DFT results

Crystal & Symmetry & Functional & Result & lab value \\
\hline
As1 Ca2 Cl1 Mg2 Te2 & No. 44 & PBEsol & cell volume per atom 26.5 Å³ per atom & - \\
BeTe & F-43m & r2SCAN & unit cell dimension a 5.657 Å; ρ 5.012 g/cm³; average nearest-neighbor distance 2.450 Å; avg. distance from Te to its 4 NNs 2.450 Å & a = 5.626 Å (sphalerite, 298 K), density = 5.09 g/cm³ \\